Simulation summary

Compound	Functional	Remark	0 K bond dissociation energy [eV]
the gas-phase dissociation AlCl3(NHMe2) → AlCl3 + HNMe2	r2SCAN-D4//ωB97X-D3(BJ)	not checked against measurements	1.85
gas-phase dissociation CuCp → Cu + Cp	B2GP-PLYP-D3(BJ)//ωB97X-D3(BJ)	not checked against measurements	2.36